First-principles data

| compound | case | method | remark | Gibbs free energy of reaction at 25 °C [kJ/mol] |
|---|---|---|---|---|
| H2O + Al(OH)2(AsH2)(H2O) → AsH3 + Al(OH)3(H2O) (in water) | undissociated solutes at 1 mol L⁻¹ in pure water, no explicit solvent molecules | DLPNO-CCSD(T)/CBS//B3LYP-D4 plus ωB97M-V/SMD solvation | checked against only a few measurements | -84.4 |
| H2O2 + Al(OH)2(NH2)(H2O) → Al(OH)2(ONH2)(H2O) + H2O (in water) | undissociated solutes at 1 mol L⁻¹ in pure water, no explicit solvent molecules | ωB97M-V/C-PCM//B3LYP-D4 | checked against only a few measurements | -97.8 |
| the aqueous reaction SiF3(CH2SiH3) + NH2OH → SiH3(CH3) + SiF3(ONH2) | undissociated molecules at 1 mol/L in pure water, no explicit solvent | DLPNO-CCSD(T)/CBS//B3LYP-D4 plus ωB97M-V/SMD solvation | checked against only a few measurements | -67.3 |
| aqueous reaction H3PO4 + Al(OH)2(NHAlF(OH)(H2O))(H2O) → P(O)(OH)2(OAlF(OH)(H2O)) + Al(OH)2(NH2)(H2O) | undissociated solutes at 1 mol L⁻¹ in pure water, no explicit solvent molecules | LC-ωPBE-D3(BJ)/SMD//B3LYP-D4 | checked against only a few measurements | -67.0 |